First-principles data

DFT (PBEsol) predicts that RhNi3Cu4 in I4/mmm has an elastic constant C13 of 177.2 GPa, an elastic constant C33 of 248.0 GPa, an elastic constant C44 of 109.2 GPa, a largest spin moment on one atom of 0.476 μB, a Poisson's ratio (Hill average) of 0.349 and a longitudinal speed of sound in a polycrystal of 5.468 km/s.
DFT (PBEsol) gives CdKRbO2 in #107 an elastic constant C13 of 23.80 GPa, an elastic constant C33 of 82.63 GPa, an elastic constant C44 of 9.07 GPa, a median energy of the optical transitions of 5.493 eV, a Poisson's ratio (Hill average) of 0.310 and a longitudinal speed of sound in a polycrystal of 3.452 km/s.
DFT (r2SCAN) predicts that Ni4Ta in #166 has an elastic constant C13 of 121.1 GPa, an elastic constant C33 of 356.9 GPa, an elastic constant C44 of 69.54 GPa, a largest spin moment on one atom of 0.821 μB, a Poisson's ratio (Hill average) of 0.349 and a longitudinal speed of sound in a polycrystal of 4.970 km/s.
BEEF-vdW gives MnPtAl in P63/mmc an elastic constant C13 of 56.24 GPa, an elastic constant C33 of 139.0 GPa, an elastic constant C44 of 27.47 GPa, a largest spin moment on one atom of 3.646 μB, a Poisson's ratio (Hill average) of 0.326 and a longitudinal speed of sound in a polycrystal of 4.140 km/s.
DFT (PBEsol) gives MgGeAs2 in P-4m2 an elastic constant C13 of 43.76 GPa, an elastic constant C33 of 93.13 GPa, an elastic constant C44 of 24.40 GPa, a Poisson's ratio (Hill average) of 0.342, a longitudinal speed of sound in a polycrystal of 4.453 km/s and a transverse speed of sound in a polycrystal of 2.180 km/s.
DFT (PBEsol) predicts that BiBa2I in #123 has an elastic constant C13 of 5.67 GPa, an elastic constant C33 of 81.01 GPa, an elastic constant C44 of 7.46 GPa, a Poisson's ratio (Hill average) of 0.281, a longitudinal speed of sound in a polycrystal of 2.734 km/s and a transverse speed of sound in a polycrystal of 1.508 km/s.
DFT (PBEsol) predicts that Lu2C in #166 (keeping the Y2C lattice) has an elastic constant C13 of 4.54 GPa, an elastic constant C33 of 70.06 GPa, an elastic constant C44 of 13.36 GPa, a Poisson's ratio (Hill average) of 0.223, a longitudinal speed of sound in a polycrystal of 3.083 km/s and a transverse speed of sound in a polycrystal of 1.841 km/s.
HSE06+D3(BJ) gives WS2 in R-3m an elastic constant C13 of 19.19 GPa, an elastic constant C33 of 94.23 GPa, an elastic constant C44 of 35.33 GPa and a Poisson's ratio (Hill average) of 0.128.
DFT (PBEsol) predicts that AuNi3 in #194 has an elastic constant C13 of 146.4 GPa, an elastic constant C33 of 332.1 GPa, an elastic constant C44 of 46.20 GPa, a largest spin moment on one atom of 0.516 μB, a Poisson's ratio (Hill average) of 0.372 and a longitudinal speed of sound in a polycrystal of 4.725 km/s.
DFT (PBEsol) predicts that Sn3Ir4FeLa2 in #115 has an elastic constant C13 of 125.0 GPa, an elastic constant C33 of 203.9 GPa, an elastic constant C44 of 37.53 GPa, a largest spin moment on one atom of 2.796 μB, a Poisson's ratio (Hill average) of 0.379 and a longitudinal speed of sound in a polycrystal of 4.031 km/s.
hybrid DFT (HSE06) gives ZnBaGe2O6 in #148 (keeping the SrZnGe2O6 lattice) an elastic constant C13 of 73.49 GPa, an elastic constant C33 of 261.3 GPa, an elastic constant C44 of 30.32 GPa, a Poisson's ratio (Hill average) of 0.329, a longitudinal speed of sound in a polycrystal of 6.393 km/s and a transverse speed of sound in a polycrystal of 3.227 km/s.
DFT (LDA) predicts that GaCo2Ir2Fe2Si in #115 has an elastic constant C13 of 242.8 GPa, an elastic constant C33 of 312.2 GPa, an elastic constant C44 of 101.2 GPa, a largest spin moment on one atom of 2.757 μB, an orbital moment of the most magnetic element of 0.092 μB and a Poisson's ratio (Hill average) of 0.368.
DFT (PBEsol) predicts that AlIn3YN5 in #160 has an elastic constant C13 of 86.96 GPa, an elastic constant C33 of 268.3 GPa, an elastic constant C44 of 12.61 GPa and a Poisson's ratio (Hill average) of 0.390.
DFT (r2SCAN) gives Ti4CrMoCo2 in P4/mmm an elastic constant C13 of 89.95 GPa, an elastic constant C33 of 232.3 GPa, an elastic constant C44 of 73.50 GPa, a largest spin moment on one atom of 2.495 μB, a Poisson's ratio (Hill average) of 0.282 and a longitudinal speed of sound in a polycrystal of 5.987 km/s.
DFT (r2SCAN) gives Fe2VCSn in #123 (remark: not the ground state) an elastic constant C13 of 72.57 GPa, an elastic constant C33 of 309.6 GPa, an elastic constant C44 of 59.89 GPa, a largest spin moment on one atom of 2.322 μB, a Poisson's ratio (Hill average) of 0.276 and a longitudinal speed of sound in a polycrystal of 5.906 km/s.
DFT (PBEsol) predicts that CoPt4Fe5 in #123 has an elastic constant C13 of 176.3 GPa, an elastic constant C33 of 329.5 GPa, an elastic constant C44 of 122.1 GPa, a largest spin moment on one atom of 2.905 μB, a Poisson's ratio (Hill average) of 0.302 and a longitudinal speed of sound in a polycrystal of 5.049 km/s.
DFT (r2SCAN) predicts that TlAlAu2Ti2 in #115 has an elastic constant C13 of 97.93 GPa, an elastic constant C33 of 166.0 GPa, an elastic constant C44 of 57.44 GPa, a Poisson's ratio (Hill average) of 0.326, a longitudinal speed of sound in a polycrystal of 4.296 km/s and a transverse speed of sound in a polycrystal of 2.184 km/s.
DFT (r2SCAN) gives SrNiSeO6 in P312 an elastic constant C13 of 65.28 GPa, an elastic constant C33 of 157.1 GPa, an elastic constant C44 of 49.24 GPa, a Poisson's ratio (Hill average) of 0.287, a longitudinal speed of sound in a polycrystal of 6.479 km/s and a transverse speed of sound in a polycrystal of 3.542 km/s.
DFT (r2SCAN) gives Tl2HCl in #123 an elastic constant C13 of 5.94 GPa, an elastic constant C33 of 55.80 GPa, an elastic constant C44 of 2.41 GPa and a Poisson's ratio (Hill average) of 0.356.
DFT (PBEsol) predicts that SrAgO2 in P4/mmm has an elastic constant C13 of 29.75 GPa, an elastic constant C33 of 138.8 GPa, an elastic constant C44 of 28.25 GPa, a Poisson's ratio (Hill average) of 0.285, a longitudinal speed of sound in a polycrystal of 5.227 km/s and a transverse speed of sound in a polycrystal of 2.864 km/s.
GFN1-xTB (tight binding) predicts that AlB6N7 in R3 has an elastic constant C13 of 51.32 GPa, an elastic constant C33 of 41.42 GPa, an elastic constant C44 of 8.25 GPa and a Poisson's ratio (Hill average) of 0.275.
DFT (LDA) gives RbKNaP in P63mc an elastic constant C13 of 11.56 GPa, an elastic constant C33 of 29.01 GPa, an elastic constant C44 of 10.80 GPa, a Poisson's ratio (Hill average) of 0.256, a longitudinal speed of sound in a polycrystal of 3.765 km/s and a transverse speed of sound in a polycrystal of 2.157 km/s.
DFT (PBEsol) gives Rb2GeBr2I2 in #139 an elastic constant C13 of 5.96 GPa, an elastic constant C33 of 28.57 GPa, an elastic constant C44 of 2.80 GPa, a Poisson's ratio (Hill average) of 0.314, a longitudinal speed of sound in a polycrystal of 2.512 km/s and a transverse speed of sound in a polycrystal of 1.308 km/s.
DFT (r2SCAN) predicts that PbNb2 in #139 has an elastic constant C13 of 101.3 GPa, an elastic constant C33 of 238.1 GPa, an elastic constant C44 of 82.89 GPa, a Poisson's ratio (Hill average) of 0.281, a longitudinal speed of sound in a polycrystal of 4.785 km/s and a transverse speed of sound in a polycrystal of 2.640 km/s.